Simulation summary

When a Sb2 Sc2 Se1 Te5(010) slab (Cm, #8) (8.0 Å thick) is calculated with HSE06 (remark: doubtful: the step to a band edge, which was taken from another method's bands, may not hold here), the theoretical VBM–CBM gap is 0.7 eV.

When the (110) surface of 3C-SiC (F-43m) (4.6 Å film, hydrogen-capped) is calculated with HSE06@PBE, the theoretical VBM–CBM gap is 3.7 eV. Experimentally, bulk SiC (3C, F-43m) has a band gap of 2.39 eV.

We ran revPBE+D3(BJ) on the (110) face of β-brass (CuZn) (14.7 Å thick) and found that its theoretical VBM–CBM gap is 0.0 eV. Measurements on bulk CuZn (Pm-3m) find a band gap of 0 eV (metallic, no gap).

When a (110)-oriented slab of W (approximately 9 Å thick, with In on the outermost W sites) is calculated with PBEsol, the theoretical VBM–CBM gap is 0.0 eV.